First-principles data

Crystal	Symmetry	System	Functional	Remark	Result
β-SrSi2	I41/amd	-	revPBE	-	density of states within about 0.2 eV of the Fermi level 0.294 states/eV per atom
TiCoAg2Al2	Amm2	on the lattice of TiCoPt2Al2	GGA-PBEsol	-	density of states within about 0.2 eV of the Fermi level 0.624 states/eV per atom
IrAl2	P4/mmm, tetragonal	uniaxial strain ε = +0.5% along [110]	revPBE	-	density of states within about 0.2 eV of the Fermi level 0.316 states/eV per atom; mean Fermi velocity 8.591 10⁵ m/s
Mo2Si3C5	P3m1, trigonal	-	revTPSS	-	density of states within about 0.2 eV of the Fermi level 0.334 states/eV per atom
BiVS4	P2/m, monoclinic	using the BiVSe4 cell parameters	LDA	-	density of states within about 0.2 eV of the Fermi level 0.440 states/eV per atom; largest spin moment on one atom 0.100 μB; spin polarisation near the Fermi level 39.52 %
Cs2NaAgF6	Fm-3m	-	rSCAN	-	density of states within about 0.2 eV of the Fermi level 0.946 states/eV per atom
Fe2Pt3Pd3	Cmmm, orthorhombic	external pressure of 20 GPa	LDA	-	density of states within about 0.2 eV of the Fermi level 1.180 states/eV per atom; spin polarisation near the Fermi level -41.78 %; largest spin moment on one atom 3.004 μB
TaWCo6	P-6m2, hexagonal	under biaxial strain of +1.5% in the (0001) plane, other dimensions fixed	GGA-PBE	-	density of states within about 0.2 eV of the Fermi level 0.936 states/eV per atom
BaCaNb2O6	P4/mmm, tetragonal	external pressure of 10 GPa	LAK	-	density of states within about 0.2 eV of the Fermi level 0.242 states/eV per atom
Zn3P2 (trizinc diphosphide)	Pn-3m, cubic	-	AM05	-	density of states within about 0.2 eV of the Fermi level 0.122 states/eV per atom
Ba3Cd3SiGe2	R32, rhombohedral	-	PBE+D3	-	density of states within about 0.2 eV of the Fermi level 0.345 states/eV per atom
α-zirconium	P63/mmc, hexagonal	-1.2% (0001) biaxial strain	GGA-PBEsol	-	density of states within about 0.2 eV of the Fermi level 1.040 states/eV per atom; mean Fermi velocity 3.402 10⁵ m/s; energy relative to the unstrained cell 2.970 meV/atom; mean in-plane stress, positive in tension -1.743 GPa
BaVSe3	P63/mmc, hexagonal	moments aligned ferromagnetically	GGA-PBEsol	-	density of states within about 0.2 eV of the Fermi level 0.851 states/eV per atom; spin polarisation near the Fermi level 70.17 %; largest spin moment on one atom 0.904 μB
SnGeCS	R3m, rhombohedral	external pressure of 16 GPa	GGA-PBE	-	density of states within about 0.2 eV of the Fermi level 0.173 states/eV per atom
PtWS4	P2/m, monoclinic	-	vdW-DF-cx	-	density of states within about 0.2 eV of the Fermi level 0.475 states/eV per atom
PdNiAg2	Pmmm, orthorhombic	-0.8% (010) biaxial strain	r²SCAN	doubtful	density of states within about 0.2 eV of the Fermi level 0.709 states/eV per atom; spin polarisation near the Fermi level -58.00 %